First-principles data

According to B3LYP, Sn2SeTe [Cm] (+0.5% uniaxial strain along [100]) has a calculated band gap of 1.2 eV.